Simulation summary

When MoO2Cl2 adsorbed on a full inhibitor layer of butyl(dimethylamino)dimethylsilane (bound by SiMe2(nBu)(NMe2) + H* → SiC6H15* + C2H7N; 2.1 per nm²) on amorphous SiO₂ with 4.1 OH per 100 Å² of surface (1.45 nm² cell) is calculated with HSE06-D3(BJ)//r2SCAN+rVV10 (remark: not checked against measurements; one patch of a glass that a learned potential made; the slab has a lower form), the E_ads of the molecule (negative = bound) is -0.68 eV. We ran LAK on r2SCAN geometries on an O atom (bonded to 2 Ga and 1 Zn; 2.94 Å from the defect) at an O vacancy (charge +2; the missing O was bonded to 2 In and 1 Ga; nearest metals In at 2.3 Å, In at 2.5 Å, Ga at 3.0 Å, In at 3.2 Å and Ga at 3.4 Å) in InGaZnO₄ in the amorphous phase (remark: such values missed their lab check; a learned potential made the glass) and found that its ¹⁷O quadrupole coupling constant (C_Q) is 4.29 MHz. We ran HISS + one-dimensional multiphonon theory with HSE06 coupling on the Cᵢ defect in monoclinic hafnium oxide in P2₁/c, monoclinic (net spin 1 μB at charge +3 and 0 μB at charge +2, in a metastable form at charge +2) (remark: one charge is never the lowest (negative U); the host also self-traps holes; the repulsion is overstated; depends on where the coupling is taken; such values missed their lab check badly, and real capture can be far faster) and found that its direct non-radiative multiphonon capture cross-section for holes at 300 K, defect initially in charge state +2 is 3.5e-21 cm². We ran DFT-r2SCAN on a free-standing 0.64 nm thick (0001) film of Ru in P63/mmc (3 atomic layers, with 7.9 H atoms/nm² adsorbed in an ordered layer on the top face, 300 K, current along [11-20], by projection on atomic spheres) and found that its ballistic conductance projected onto the H adsorbate, normalized to the total is 0.4 %, its relative contribution of atomic layer 1 from the top to the ballistic conductance is 37.1 %, its relative contribution of atomic layer 2 from the top to the ballistic conductance is 26.0 % and its relative contribution of atomic layer 3 from the top to the ballistic conductance is 36.5 %.